We ran HSE on Pb on B's site in h-BN (P63/mmc) and found that its nearest-neighbour Pb–N distance, charge state +1 is 1.98 angstrom, its lead displacement from the lattice site in the +1 charge state is 1.16 angstrom, its nearest-neighbour Pb–N distance, charge state 0 is 2.07 angstrom, its lead displacement from the lattice site in the 0 charge state is 1.00 angstrom, its nearest-neighbour Pb–N distance, charge state -1 is 2.12 angstrom and its lead displacement from the lattice site in the -1 charge state is 0.99 angstrom.
We ran r²SCAN on Pb on Si's site in α-Si3N4 (P31c) (on the 6c site with 4 N neighbours at a mean 1.74 Å) and found that its nearest-neighbour Pb–N distance, charge state 0 is 2.00 angstrom, its lead displacement from the lattice site in the 0 charge state is 0.14 angstrom, its nearest-neighbour Pb–N distance, charge state -2 is 2.25 angstrom and its lead displacement from the lattice site in the -2 charge state is 1.98 angstrom.